{"formula": "WC-type NbN (11-20)", "case": "10.4 Å film", "xc": "GGA-PBE", "E_surf [J m-2]": 2.9}
{"formula": "L12 ZnPt3 (111)", "sg": "Pm-3m", "case": "4.5 Å film", "xc": "DFT-LDA", "E_surf [J m-2]": 2.0}
{"formula": "Al4GaP3Sb2 (11-20)", "sg": "R3m", "case": "6.1 Å film", "xc": "GGA-PBEsol", "E_surf [J m-2]": 0.7}
{"formula": "SrCaO2", "sg": "P-6m2", "case": "(11-20) surface, 5.1 Å film", "xc": "PBE+D3(BJ)", "remark": "doubtful: it includes the strain energy of another functional's geometry", "E_surf [J m-2]": 1.4}
{"formula": "CuPt-ordered Ga2PAs (11-20)", "sg": "R3m", "case": "6.0 Å film", "xc": "PBEsol+D3", "E_surf [J m-2]": 1.0}
{"formula": "NbTi2HfN4 (010)", "sg": "C2/m", "case": "6.1 Å film", "xc": "PET-OMat-S (machine-learned potential)", "E_surf [J m-2]": 2.4}
{"formula": "Al3Cu2 (0001)", "sg": "P-3m1", "case": "15.0 Å film", "xc": "GGA-PBEsol", "E_surf [J m-2]": 1.3}
{"formula": "MgO", "sg": "Fm-3m", "case": "(001) surface, 6.3 Å film", "xc": "GGA-PBEsol", "E_surf [J m-2]": 1.0, "observed": "surface energy 1.15 J/m² (rock-salt, (001) face)"}
{"formula": "PbSbAsO6 (11-20)", "sg": "P312", "case": "10.4 Å film", "xc": "GGA-PBE", "E_surf [J m-2]": 0.7}
{"formula": "Na3As-type Rb3Sb (0001)", "case": "16.7 Å film", "xc": "GGA-PBEsol", "E_surf [J m-2]": 0.2}
{"formula": "antifluorite Na2Te (110)", "case": "7.8 Å film", "xc": "GGA-PBE", "E_surf [J m-2]": 0.3}
{"formula": "Al2GaSb2As (100)", "sg": "Imm2", "case": "10.7 Å film", "xc": "r2SCAN meta-GGA", "E_surf [J m-2]": 0.6}
{"formula": "SnCuAg2 (010)", "sg": "P2_1/m", "case": "7.0 Å film", "xc": "PET-OMAD-S (machine-learned potential)", "E_surf [J m-2]": 0.9}
{"formula": "PtNi (11-20)", "sg": "P-6m2", "case": "5.4 Å film", "xc": "GGA-PBEsol", "E_surf [J m-2]": 2.3}
{"formula": "SnSiC2 (11-20)", "sg": "R3m", "case": "5.0 Å film", "xc": "DFT-LDA", "remark": "doubtful: it includes the strain energy of another functional's geometry", "E_surf [J m-2]": 2.0}
{"formula": "rammelsbergite (NiAs2)", "case": "(001) facet, 8.9 Å film", "xc": "r2SCAN meta-GGA", "E_surf [J m-2]": 1.2}
{"formula": "AlLaH6 (11-20)", "sg": "R-3m", "case": "6.4 Å film", "xc": "r2SCAN meta-GGA", "remark": "doubtful: it includes the strain energy of another functional's geometry", "E_surf [J m-2]": 0.5}
{"formula": "α-quartz SiO2 (0001)", "case": "7.3 Å film", "xc": "MACE-MPA-0 (machine-learned potential)", "E_surf [J m-2]": 2.2, "observed": "SiO2 (quartz, P3121): mean surface energy 0.78 J/m² (powder)"}
{"formula": "FeAsS (010)", "sg": "P2_1/c", "case": "14.0 Å film", "xc": "r2SCAN meta-GGA", "remark": "doubtful: it includes the strain energy of another functional's geometry", "E_surf [J m-2]": 1.3}
{"formula": "Cu2AgNi (10-10)", "sg": "P-3m1", "case": "6.9 Å film", "xc": "EAM (force field)", "E_surf [J m-2]": 1.2}
{"formula": "AlCuAg2 (100)", "sg": "I-4m2", "case": "5.7 Å film", "xc": "PET-OMat-S (machine-learned potential)", "E_surf [J m-2]": 1.1}
{"formula": "Al6ThLu (11-20)", "sg": "P-6m2", "case": "6.3 Å film", "xc": "GGA-PBEsol", "E_surf [J m-2]": 1.5}
{"formula": "TiO2(B)", "sg": "C2/m", "case": "(001) surface, 6.3 Å film", "xc": "PET-OMat-S (machine-learned potential)", "E_surf [J m-2]": 0.4, "observed": "TiO2 (rutile, P42/mnm): mean surface energy 2.2 J/m² (surface enthalpy)"}
{"formula": "BiSc2O4Br (101)", "sg": "P4/mmm", "case": "10.8 Å film", "xc": "r2SCAN meta-GGA", "remark": "doubtful: it includes the strain energy of another functional's geometry", "E_surf [J m-2]": 0.5}
{"formula": "Ni2GeSi (010)", "sg": "P2_1/m", "case": "3.4 Å film", "xc": "MACE-MPA-0 (machine-learned potential)", "E_surf [J m-2]": 1.3}
{"formula": "cuprite (Cu2O)", "case": "(111) facet, 5.0 Å film", "xc": "SevenNet-l3i5+D3(BJ) (machine-learned potential)", "E_surf [J m-2]": 1.2}
{"formula": "Cr3Si", "sg": "Fm-3m", "case": "(110) surface, 8.0 Å film", "xc": "GGA-PBEsol", "remark": "doubtful", "E_surf [J m-2]": 2.8}
{"formula": "Ni3Te2 (010)", "sg": "P2_1/m", "case": "5.6 Å film", "xc": "GGA-PBE", "remark": "doubtful: it includes the strain energy of another functional's geometry", "E_surf [J m-2]": 0.8}
{"formula": "HgSbTe2 (11-20)", "sg": "P-6m2", "case": "10.3 Å film", "xc": "GGA-PBEsol", "remark": "doubtful: it includes the strain energy of another functional's geometry", "E_surf [J m-2]": 0.0}
{"formula": "Ti", "sg": "P6/mmm", "case": "(11-20) surface, 4.5 Å film", "xc": "PET-OMat-S (machine-learned potential)", "E_surf [J m-2]": 1.7, "observed": "Ti (phase not stated): mean surface energy 1.7 J/m² (high temperature, printed temperature unit doubtful)"}
{"formula": "TiSe", "sg": "Pnma", "case": "(001) surface, 9.4 Å film", "xc": "r2SCAN meta-GGA", "E_surf [J m-2]": 1.1}
{"formula": "GeSiO4 (001)", "sg": "P-42_1m", "case": "5.6 Å film", "xc": "revPBE", "remark": "doubtful: it includes the strain energy of another functional's geometry", "E_surf [J m-2]": 0.5}